We ran r2SCAN meta-GGA on a neutral O monovacancy ($\mathrm{V_{O}}$) in zirconium pyroarsenate (P2$_1$) (in the oxygen-rich limit) and found that its formation energy E$_f$ is 2.41 eV. We ran r2SCAN meta-GGA on a neutral O monovacancy ($\mathrm{V_{O}}$) in Ca$_2$HfO$_6$Zr (P2$_1$/c) (in the oxygen-rich limit) and found that its formation energy E$_f$ is 7.15 eV. When a neutral Ni vacancy in La2Ni3CuSb4 (P-4m2) (Ni-rich) is calculated with r2SCAN meta-GGA, the formation energy E$_f$ is 0.23 eV. When a neutral N monovacancy ($\mathrm{V_{N}}$) in Ba$_9$Ge$_3$N$_{10}$ (P6$_3$/m) (in the nitrogen-rich limit) is calculated with r2SCAN meta-GGA, the formation energy E$_f$ is -0.78 eV. We ran r²SCAN+rVV10 on a neutral N monovacancy ($\mathrm{V_{N}}$) in AlIn$_2$N$_3$ (I$\bar{4}$m2) (in the nitrogen-rich limit) and found that its formation energy E$_f$ is 1.11 eV. When a neutral N monovacancy ($\mathrm{V_{N}}$) in B$_5$C$_2$N$_3$Na$_2$ (C2/c) (in the nitrogen-rich limit) is calculated with r2SCAN meta-GGA, the formation energy E$_f$ is 6.70 eV. We ran r²SCAN+rVV10 on a neutral Ge monovacancy ($\mathrm{V_{Ge}}$) in GeNa$_4$Te$_4$ (P$\bar{4}$2$_1$c) (in the germanium-rich limit) and found that its formation energy E$_f$ is 2.13 eV. When a neutral N monovacancy ($\mathrm{V_{N}}$) in NSc$_2$Zr (P6$_3$/mmc) (in the nitrogen-rich limit) is calculated with r2SCAN meta-GGA, the formation energy E$_f$ is 4.63 eV.